Calculated properties

compound; space group; case; method; result
MgZn3S3Te; #156; neutral Te monovacancy (next to 4 Zn), 48-atom cell, from the pure elements; MACE-MPA-0 (machine-learned potential); E_f 2.21 eV
LaScAs2Te2; #31; -; DFT (r2SCAN); enthalpy of formation -1.30 eV atom⁻¹